DFT results

| Compound | Symmetry | Case | Method | Result |
|---|---|---|---|---|
| Ga4N2PAs | Pm | neutral Ga antisite on the As site (Ga_As), vs. pure elements, 32 atoms/cell | PET-OMAD-S (machine-learned potential) | E_f 0.8 eV |
| AlPS3Se | P1 | Hg atom occupying an Al lattice site (Hg_Al), 1-in-6 replacement | r2SCAN+rVV10 | theoretical largest energy gap near the Fermi level 2.100 eV; theoretical E_LUMO − E_HOMO 0.000 eV |
| WRh2Cu | I4/mmm | (100) surface, 5.8 Å film | DFT-PBEsol | surface energy γ 3.0 J m-2 |
| Ti2CO | I41/amd | (110) surface, 9.0 Å film | DFT-r2SCAN | work function Φ 3.0 eV |